Simulation summary

crystal; symmetry; case; functional; result
TaC; Fm-3m, no. 225; bound O–vacancy pair, with the vacancy on the Ta site,, O adjacent to 5 Ta, with C of the host shifted off the regular lattice sites; r2SCAN meta-GGA; "minimum O-Ta distance 2.20 Å; O–vacancy distance (vacancy on the nearest ideal C site) 0.17 Å; O displacement from the center of the nearest Ta vacancy 2.4 Å"
Ta2N; P-31m, no. 162; migration of the O interstitial, highest saddle point along the three-dimensional migration path, O adjacent to 4 Ta and 3 N; r2SCAN meta-GGA; "minimum O-Ta distance 1.97 Å; minimum O-N distance 2.34 Å; O offset from the nearest ideal Ta position 1.76 Å; jump length of O 1.90 Å"